With r2SCAN, we obtain for monoclinic Au₆SnZn₅ in P2/m, #10 an absorption of a small sphere in water (400 to 700 nm) of 12 μm²/μm³ and an absorption of a small sphere in water (700 to 1350 nm) of 2.0 μm²/μm³.
With r2SCAN, we obtain for rhombohedral Ni₅Sn₅TaTi₄ in R3m, #160 an absorption of a small sphere in water (400 to 700 nm) of 9.8 μm²/μm³ and an absorption of a small sphere in water (700 to 1350 nm) of 1.1 μm²/μm³.
With r2SCAN, we obtain for orthorhombic GeInSr₂ in Amm2, #38 an absorption of a small sphere in water (400 to 700 nm) of 15 μm²/μm³ and an absorption of a small sphere in water (700 to 1350 nm) of 5.7 μm²/μm³.
With r2SCAN, we obtain for rhombohedral CuNi₂Sc₄Zn in R-3m, #166 an absorption of a small sphere in water (400 to 700 nm) of 20 μm²/μm³ and an absorption of a small sphere in water (700 to 1350 nm) of 12 μm²/μm³.
With r2SCAN, we obtain for rhombohedral Mg₄PdPt₂ in R-3m, #166 an absorption of a small sphere in water (400 to 700 nm) of 21 μm²/μm³ and an absorption of a small sphere in water (700 to 1350 nm) of 3.5 μm²/μm³.
With r2SCAN, we obtain for ZrPdCu4 in F-43m an absorption of a small sphere in water (400 to 700 nm) of 15 μm²/μm³ and an absorption of a small sphere in water (700 to 1350 nm) of 6.6 μm²/μm³.
Calculations on hexagonal NbNiSn in P6₃/mmc, #194 with r2SCAN yield an absorption of a small sphere in water (400 to 700 nm) of 13 μm²/μm³ and an absorption of a small sphere in water (700 to 1350 nm) of 5.5 μm²/μm³.
Calculations on tetragonal AgGe₂Y₂ in P4/mbm, #127 with r2SCAN yield an absorption of a small sphere in water (400 to 700 nm) of 13 μm²/μm³ and an absorption of a small sphere in water (700 to 1350 nm) of 8.1 μm²/μm³.
Calculations on tetragonal Al₄Ir₃La₂Zn in P-4m2, #115 with r2SCAN yield an absorption of a small sphere in water (400 to 700 nm) of 16 μm²/μm³ and an absorption of a small sphere in water (700 to 1350 nm) of 5.6 μm²/μm³.
Calculations on orthorhombic Ba₃Pt₂Sn₃ in Cmcm, #63 with r2SCAN yield an absorption of a small sphere in water (400 to 700 nm) of 20 μm²/μm³ and an absorption of a small sphere in water (700 to 1350 nm) of 8.9 μm²/μm³.
Calculations on Ba5In2Al3Sn in P-6m2 with r2SCAN yield an absorption of a small sphere in water (400 to 700 nm) of 15 μm²/μm³ and an absorption of a small sphere in water (700 to 1350 nm) of 4.9 μm²/μm³.
With r2SCAN, we obtain for orthorhombic Al₂Cu₃Th in Cmmm, #65 an absorption of a small sphere in water (400 to 700 nm) of 15 μm²/μm³ and an absorption of a small sphere in water (700 to 1350 nm) of 4.4 μm²/μm³.
With r2SCAN, we obtain for rhombohedral C₂TiV₂ in R-3m, #166 an absorption of a small sphere in water (400 to 700 nm) of 13 μm²/μm³ and an absorption of a small sphere in water (700 to 1350 nm) of 4.1 μm²/μm³.
With r2SCAN, we obtain for orthorhombic Al₃Ge₂RhScY₂ in Amm2, #38 an absorption of a small sphere in water (400 to 700 nm) of 10 μm²/μm³ and an absorption of a small sphere in water (700 to 1350 nm) of 3.5 μm²/μm³.
With r2SCAN, we obtain for tetragonal MgNbTi in P4/nmm, #129 an absorption of a small sphere in water (400 to 700 nm) of 14 μm²/μm³ and an absorption of a small sphere in water (700 to 1350 nm) of 3.6 μm²/μm³.
Calculations on monoclinic Hf₆Ni₂S in C2/m, #12 with r2SCAN yield an absorption of a small sphere in water (400 to 700 nm) of 15 μm²/μm³ and an absorption of a small sphere in water (700 to 1350 nm) of 5.7 μm²/μm³.
With r2SCAN, we obtain for Ba3Rh8B6 in Fmmm an absorption of a small sphere in water (400 to 700 nm) of 16 μm²/μm³ and an absorption of a small sphere in water (700 to 1350 nm) of 5.8 μm²/μm³.
Calculations on Pd3Se in Cmcm with r2SCAN yield an absorption of a small sphere in water (400 to 700 nm) of 17 μm²/μm³ and an absorption of a small sphere in water (700 to 1350 nm) of 5.5 μm²/μm³.
Calculations on orthorhombic CFeY in Imma, #74 with r2SCAN yield an absorption of a small sphere in water (400 to 700 nm) of 17 μm²/μm³ and an absorption of a small sphere in water (700 to 1350 nm) of 5.8 μm²/μm³.
With r2SCAN, we obtain for orthorhombic B₂Ir₂La in Fddd, #70 an absorption of a small sphere in water (400 to 700 nm) of 9.1 μm²/μm³ and an absorption of a small sphere in water (700 to 1350 nm) of 9.4 μm²/μm³.
With r2SCAN, we obtain for cubic AlCMn₃ in Pm-3m, #221 an absorption of a small sphere in water (400 to 700 nm) of 15 μm²/μm³ and an absorption of a small sphere in water (700 to 1350 nm) of 5.0 μm²/μm³.
With r2SCAN, we obtain for Y2IrGa in P21/m an absorption of a small sphere in water (400 to 700 nm) of 21 μm²/μm³ and an absorption of a small sphere in water (700 to 1350 nm) of 6.5 μm²/μm³.
With r2SCAN, we obtain for rhombohedral Co₂IrNiSc₄ in R-3m, #166 an absorption of a small sphere in water (400 to 700 nm) of 14 μm²/μm³ and an absorption of a small sphere in water (700 to 1350 nm) of 6.7 μm²/μm³.
With r2SCAN, we obtain for orthorhombic CoPt₂Zn in Pmmm, #47 an absorption of a small sphere in water (400 to 700 nm) of 13 μm²/μm³ and an absorption of a small sphere in water (700 to 1350 nm) of 5.6 μm²/μm³.
Calculations on rhombohedral PSc₅Te₄ in R-3m, #166 with r2SCAN yield an absorption of a small sphere in water (400 to 700 nm) of 13 μm²/μm³ and an absorption of a small sphere in water (700 to 1350 nm) of 19 μm²/μm³.
With r²SCAN+rVV10, we obtain for Ni2CoSe6 in C2/m an absorption of a small sphere in water (400 to 700 nm) of 18 μm²/μm³ and an absorption of a small sphere in water (700 to 1350 nm) of 5.0 μm²/μm³.
With r²SCAN+rVV10, we obtain for La6TeBr8 in R-3 an absorption of a small sphere in water (400 to 700 nm) of 40 μm²/μm³ and an absorption of a small sphere in water (700 to 1350 nm) of 15 μm²/μm³.
Calculations on monoclinic InNb₃Ti in C2/m, #12 with r2SCAN yield an absorption of a small sphere in water (400 to 700 nm) of 12 μm²/μm³ and an absorption of a small sphere in water (700 to 1350 nm) of 4.0 μm²/μm³.
Calculations on monoclinic Cu₃Pt₄Ti₂ in C2/m, #12 with r2SCAN yield an absorption of a small sphere in water (400 to 700 nm) of 9.8 μm²/μm³ and an absorption of a small sphere in water (700 to 1350 nm) of 3.5 μm²/μm³.
With r²SCAN+rVV10, we obtain for monoclinic AsBaF in C2/m, #12 an absorption of a small sphere in water (400 to 700 nm) of 16 μm²/μm³ and an absorption of a small sphere in water (700 to 1350 nm) of 3.7 μm²/μm³.
With r2SCAN, we obtain for LaNiCu11 in C2/m an absorption of a small sphere in water (400 to 700 nm) of 18 μm²/μm³ and an absorption of a small sphere in water (700 to 1350 nm) of 3.8 μm²/μm³.
With r2SCAN, we obtain for rhombohedral Cu₃NiSc₂ in R-3m, #166 an absorption of a small sphere in water (400 to 700 nm) of 19 μm²/μm³ and an absorption of a small sphere in water (700 to 1350 nm) of 5.3 μm²/μm³.